formula, symmetry, system, method, remark, result
Mg_Al at the 180° (21-30) domain wall in wurtzite AlN, -, "IDB* structure, kink-kink separation 2.5 cells, kink-mediated wall motion using the existing kinks, defect charge state q = -1, areal density 1/(82 Å²) on the wall", HSE06 on r2SCAN+rVV10 geometries, not checked against measurements, "ΔE‡ for motion of the undefected domain wall, same area of wall 1.011 eV"
an isolated pair of neutral K and Sc atoms, -, "lowest electronic state found, spin-unrestricted", scalar-relativistic Hartree-Fock, unlike r2SCAN's, N_α − N_β at R = 0.3 Å 2; N_α − N_β at R = 0.35 Å 2; N_α − N_β at R = 1 Å 6
gaseous RhI, -, name: rhodium monoiodide, PBE0-D3(BJ)//ωB97X-D3(BJ), "not checked against measurements; includes a large, rough spin-orbit shift; a ground state's spin is unsure", IP_ad 8.22 eV
bond-breaking step that turns adsorbed SiH2Cl2 into adsorbed SiH2Cl plus chlorine adatom on Si/Ti-terminated Ti5Si3(0001), -, -, harmonic transition-state theory on rev-vdW-DF2, "this method missed its lab check on barriers; the program warned about an electronic state; the barrier may be too low, as DFT didn't follow the whole path; it probably has a faster way to split", "log10 of the rate constant of the forward reaction in s⁻¹ at 200 °C 12.3; log10 of the rate constant of the forward reaction in s⁻¹ at 300 °C 12.4; log10 of the rate constant of the forward reaction in s⁻¹ at 400 °C 12.5; log₁₀(k_−1/s⁻¹), reverse step, per site with θ = 1 for each reacting adsorbate, T = 300 °C -2.4; log10 of the reactive uptake coefficient per gas-surface collision at T = 300 °C 0.0"
zero-bias junction of w-Al0.75Y0.25N(0001) with Ta-terminated TaN(111) on both sides, -, "8-cation-layer film, minority cations ordered in zigzag chains, rocksalt TaN electrodes strained to the film lattice, monodomain with sharp interfaces, at the contact where P points away from the electrode", r2SCAN+rVV10, not checked against measurements; the electrode is strained by up to 7.8%; an electrode reconstructed, "interfacial N–Ta contact density (N in the film, Ta in the electrode) 10.7 per nm²; minimum distance between N in the film and Ta in the electrode 2.00 Å; ⟨d⟩ of N(film)–Ta(electrode) contacts 2.09 Å; interfacial Al–Ta contact density (Al in the film, Ta in the electrode) 24.2 per nm²; minimum distance between Al in the film and Ta in the electrode 3.10 Å; ⟨d⟩ of Al(film)–Ta(electrode) contacts 3.25 Å"
gas-phase reaction Al(CH3CH(CH3)O)(CH3)2 + Si(OCH3)(OSiH3)3 → Al(OSi(OSiH3)3)(CH3)2 + CH3CH(CH3)OCH3, -, second reactant: a molecular model of a methoxy group; surface modeled: silica, ωB97M-V//ωB97X-D3(BJ), "not checked against measurements; the new group bends back onto the metal, which a surface may not allow", ΔH_rxn at 298 K -44.5 kJ/mol; Gibbs free energy of reaction at 100 °C and 1 bar -27.6 kJ/mol; Gibbs free energy of reaction at 200 °C and 1 bar -24.7 kJ/mol; Gibbs free energy of reaction at 300 °C and 1 bar -22.0 kJ/mol; Gibbs free energy of reaction at 400 °C and 1 bar -19.7 kJ/mol
zero-bias junction of w-GaN(0001) with N-terminated TaN(111) on both sides, -, "8 cation layers thick, rock-salt TaN strained to match the film, abrupt interfaces, single domain", PBEsol on r2SCAN+rVV10 geometries, not checked against measurements; an electrode reconstructed, out-of-plane E-field in the film (negative if depolarizing) -1.5 MV/cm
amorphous Si3N4 surface with 4.3 NH2 nm⁻² and 4.3 NH nm⁻², -, "reaction [C2H3O2]* + RuCpEt(CO)2 → [C2H3O2]Ru(C5H5)Et(CO)* + CO (RuCpEt(CO)2 = dicarbonyl(cyclopentadienyl)(ethyl)ruthenium) at a full inhibitor layer of acetic acid (bound by AcOH + NH2* → C2H3O2* + NH3; 4.3 per nm²), 1.16 nm² surface unit cell", HSE06-D3(BJ)//r2SCAN+rVV10, not checked against measurements; its edge-sharing tetrahedra may be unusually reactive; one patch of a glass that a learned potential made; the slab has a lower form, E(adsorbed products) − E(separated reactants) 1.02 eV
Al(N(CH3)2)2(acac)/IrAl(110) (Al/Ir-terminated), -, acac: acetylacetonate, optB88-vdW//rev-vdW-DF2, the same calculation in rev-vdW-DF2 missed its lab check, "adsorption energy E_ads (negative = bound) -2.64 eV; ΔE_f (vs. Al(s), CH4(g), H2O(g), NH3(g), H2(g)) 3.69 eV"
the gas-phase dissociative electron attachment e⁻ + Ga(OEt) → Ga⁻ + OEt, -, -, ωB97M-V//ωB97X-D3(BJ), not checked against measurements; an atom's spin-orbit lowering may be too small; a structure keeps a stray imaginary mode, 0 K thermochemical threshold energy 3.81 eV
MoH2Cp2 adsorbed on Mo(110) precovered with 4.6 NH per nm², -, 1.75 nm² surface supercell, rev-vdW-DF2, this method missed its lab check on clean surfaces, adsorption energy E_ads (negative = bound) -3.85 eV
SrF2 (111), -, "reaction Sr* + 2 F* + Sn(acac)2(g) → Sr vacancy + SrF(acac)(g) + SnF(acac)(g) at a top Sr atom (originally bonded to 7 F), surface unit cell of 1.29 nm²", rev-vdW-DF2//r2SCAN+rVV10, r2SCAN+rVV10 missed its lab check on which materials etch, ΔE_rxn per atom removed (overall reaction) 5.54 eV
the reaction Ti(N(CH3)2)2Cl2* + H* → Ti(N(CH3)2)2Cl* + HCl* on Al-terminated Al3Ti(110), -, -, optB88-vdW//rev-vdW-DF2, this method puts whole depositions too far uphill, reaction energy at infinite separation of the adsorbed species 1.51 eV
amorphous SiO2 with 4.1 OH per 100 Å² of surface, -, "W(CO)6 adsorbed on a full inhibitor layer of (dimethylamino)trimethylsilane (bound by SiMe3(NMe2) + H* → SiC3H9* + C2H7N; 2.8 per nm²), 1.45 nm² surface unit cell", r2SCAN+rVV10, not checked against measurements; one patch of a glass that a learned potential made; the slab has a lower form, non-dissociative adsorption energy (negative if bound) -0.55 eV
gas-phase reaction Ca(acnac)2 → Ca(acnac) + acnac, -, acnac: 4-methylamino-3-penten-2-onato, PBE0-D3(BJ), not checked against measurements, bond dissociation enthalpy at 298 K 453.3 kJ/mol; molar reaction entropy Δ_rS_m at 298 K and 1 bar 200 J/(mol K)
W (wolfram), Pm-3n, "Co diffusion via vacancies, substitutional on the W site, paired with V_W", optB86b-vdW on r2SCAN geometries, -, Co magnetic moment at the saddle point 0.0 Bohr magnetons